Computed values

| Formula | Case | Theory | Remark | Overlayer-induced change in work function ΔW [eV] |
|---|---|---|---|---|
| bare Pt(111) surface | ordered monolayer of the thiol C11H24OS (R-SH → RS* + ½ H2, R = 11-hydroxyundecyl), 5 molecules per nm², 1 per cell | rev-vdW-DF2 | this kind of calculation missed its lab check; such changes were mostly too negative | -2.08 |